Calculations on (CH$_3$)$_3$CN adsorbed on tetragonal MoSi$_2$(110) with mixed Mo/Si termination with rev-vdW-DF2 yield a smallest bond length between N of the adsorbate and Si of the surface of 1.85 Å, a smallest bond length between N of the adsorbate and Mo of the surface of 2.48 Å, an internal C-C bond length of the adsorbate of 1.53 Å and a d(C–N) in the adsorbate of 1.50 Å. Calculations on CH$_3$NCH$_2$CHN(CH$_3$)CH$_3$(ads) on NiSi(111) with Ni/Si termination with rev-vdW-DF2 yield a smallest bond length between N of the adsorbate and Si of the surface of 1.75 Å, a smallest bond length between C of the adsorbate and Si of the surface of 1.98 Å, a longest carbon-nitrogen bond length in the adsorbate of 1.53 Å and an internal C-C bond length of the adsorbate of 1.52 Å.